* W7Ag in Cmmm, (010) surface, 11.1 Å film: PBEsol surface energy σ 3.14 J m⁻²